DFT results

clean Si(001)-2×1, gain peak (mostly the Si-H stretch of SiH bonded to three Si) in the infrared difference spectrum (after less before, reacting groups only, field normal to the surface, 20 cm-1 line width) of the step BH3(g) → BH2* + H* (at the two atoms of one dimer (bare Si and bare Si)), 2.4 nm² cell | r²SCAN+rVV10 (remark: the product may have lower forms) | harmonic frequency 2131 cm-1